DFT results

crystal & space group & case & method & remark & density of states within about 0.2 eV of the Fermi level [states/eV per atom] \\
\hline
CuH$_{2}$ & P4$_{2}$/mnm, #136 & (100) surface, 6.3 Å film & DFT-LDA & - & 0.115 \\
Ni$_{3}$Hf & P6$_{3}$/mmc, #194 & (0001) surface, 8.6 Å film & r²SCAN & doubtful & 0.609 \\
beta-CuPd & - & - & DFT-LDA & doubtful & 0.707 \\
ordered Mg$_{0.5}$Hg$_{0.5}$S & P4/mmm, #123 & (110) surface, 13.6 Å film & GGA-PBE & - & 0.207 \\
Ta$_{2}$Se & P4/nmm, #129 & (100) surface, 5.0 Å film & RPBE & - & 0.641 \\
RuCuAl4 & R-3m & (11-20) surface, 6.1 Å film & vdW-DF2 & - & 0.638 \\
NiCoGeSi & Pmc2$_{1}$, #26 & (010) surface, 5.9 Å film & GGA-PBE & - & 0.544 \\
WNbS$_{4}$ & Cm, #8 & 2D slab, 2 layers & DFT-LDA & - & 0.469 \\